Simulation summary

FeIr₄Al₅ (No. 123) by r2SCAN meta-GGA -> dNN(Fe–Al) 2.47 Å, dNN(Ir–Al) 2.56 Å
La₂MgSb₂ (No. 127) by r²SCAN+rVV10 -> plasma frequency ωp 1.40 eV, root-mean-square Fermi velocity 4.14 ×10⁵ m/s, figure of merit ρ0λ 110 ×10⁻¹⁶ Ω m², lowest free-carrier plasma energy 1.33 eV, max. plasma freq. 1.53 eV, resistivity × MFP along the best axis 97.4 ×10⁻¹⁶ Ω m²
LaAgBi₂ (No. 129) by r²SCAN+rVV10 -> ρλ along the worst axis 84.9 ×10⁻¹⁶ Ω m²
Na₂ZnSi₂O₆ (No. 15) by r²SCAN shifted to the HSE06 gap -> index of refraction at 589 nm for light polarized 27° from the c-axis 1.55, refractive index at 589 nm in a direction 29° from the a axis 1.56, b-axis refractive index at 589 nm 1.57